First-principles data

Task: estimate the DFT (r2SCAN) result for Zr2Cu3Ga (space group Fmmm) (on the lattice of Zr2Zn3Ga).
Answer: D(E) averaged from about 0.4 eV below to about 0.4 eV above EF 0.804 states/eV per atom

Task: estimate the DFT (PBEsol) result for PdFe5B2 (space group Immm) (no spin).
Answer: D(E) averaged from about 0.4 eV below to about 0.4 eV above EF 1.471 states/eV per atom and energy relative to the ferromagnetically initialized state 150.8 meV per Fe atom

Q: What does hybrid DFT (HSE06) give for Co6HfTiNbSi6 (space group No. 42)?
A: The D(E) averaged from about 0.4 eV below to about 0.4 eV above EF is 0.312 states/eV per atom.

Q: What does DFT (PBEsol) give for Ta4V6GeSi (space group No. 164) (+1% (0001) biaxial strain)?
A: The D(E) averaged from about 0.4 eV below to about 0.4 eV above EF is 1.067 states/eV per atom, the E(ε) − E(0) is 3.048 meV/atom and the ⟨σ∥⟩ (tension positive) is 3.135 GPa.

Task: estimate the GFN1-xTB (tight binding) result for TaMo3S7Se (space group No. 156) (remark: doubtful: it relaxed to a cell whose proportions differ from the given one's by over 8%).
Answer: D(E) averaged from about 0.4 eV below to about 0.4 eV above EF 0.215 states/eV per atom

Q: What does DFT (LDA) give for Ni9ZnBi2 (space group No. 123)?
A: The D(E) averaged from about 0.4 eV below to about 0.4 eV above EF is 0.830 states/eV per atom, the electron spin polarization in an energy window around EF is -5.10 % and the largest atomic spin magnetic moment is 0.136 μB.

Task: estimate the optB88-vdW result for W5MoN6 (space group No. 156).
Answer: D(E) averaged from about 0.4 eV below to about 0.4 eV above EF 0.694 states/eV per atom

Task: estimate the DFT (r2SCAN) result for Mn4Pd8MgZnBi2 (space group No. 12).
Answer: D(E) averaged from about 0.4 eV below to about 0.4 eV above EF 0.357 states/eV per atom, electron spin polarization in an energy window around EF -8.18 %, Voigt–Reuss–Hill shear modulus 28.37 GPa, Young's modulus (Voigt–Reuss–Hill average) 78.55 GPa, largest atomic spin magnetic moment 4.292 μB and Poisson's ratio (Hill) 0.385

Task: estimate the PBEsol+SOC result for PtCu15 (space group No. 187).
Answer: D(E) averaged from about 0.4 eV below to about 0.4 eV above EF 0.358 states/eV per atom

Task: estimate the DFT (r2SCAN) result for RhIn3 (space group P42/mnm) (at 4 GPa).
Answer: D(E) averaged from about 0.4 eV below to about 0.4 eV above EF 0.268 states/eV per atom

Task: estimate the DFT (r2SCAN) result for mawsonite Cu6Fe2SnS8 (remark: not the ground state).
Answer: D(E) averaged from about 0.4 eV below to about 0.4 eV above EF 0.423 states/eV per atom, electron spin polarization in an energy window around EF 23.13 % and largest atomic spin magnetic moment 3.276 μB

Task: estimate the rMS-RPBEl result for W2VSnS8 (space group No. 156).
Answer: D(E) averaged from about 0.4 eV below to about 0.4 eV above EF 0.362 states/eV per atom, electron spin polarization in an energy window around EF 37.73 % and largest atomic spin magnetic moment 1.269 μB